Cu substituting for Si at the Σ7 (321)[-111] symmetric tilt grain boundary in diamond-cubic Si, most stable site, charge 0, one solute atom per 1.66 nm² by DFT (r2SCAN) => nearest Si neighbour distance from the Cu solute 2.26 Å, net atomic charge of the Cu solute (Bader) -0.37 e, Hirshfeld-partitioned magnetic moment of solute Cu 0.13 μB, Voronoi cell volume of the Cu solute 18.2 Å³